DFT results

Within r²SCAN ΔSCF, a Zr atom (bonded to 7 O at 2.06 to 2.43 Å and 1 N at 2.82 Å; 2.9 Å into the amorphous ZrO2 from the electrode's outer plane) in a stack of non-crystalline ZrO₂ confined between the (001) faces of two TiN electrodes (remark: atoms' shifts narrowly missed their lab check; one small model of the interface; the stack has a lower, rebuilt form; a final state screened by an electron from the metal, up to 1 eV under the poorly screened one; the oxide's binding energies are probably too high) is found to have a Zr 3d BE shift vs. ZrF₄(g) (solid from EF, gas from E_vac) of -8.41 eV.